| Formula | Symmetry | Method | Effective mass of electrons [m₀] |
|---|---|---|---|
| La2PbI2 | P-3m1 | r2SCAN+D3(BJ) | 0.35 |